{"formula": "Pt substituting for Zr in amorphous Zr41Si11N48", "case": "mean over sites", "xc": "RPBE on r2SCAN geometries", "remark": "not checked against measurements; a learned potential made the glass; some hops don't start from their lowest state; sites were chosen for an easy hop of the host's atom", "barrier to hop into a neighbouring Zr vacancy [eV]": 0.57}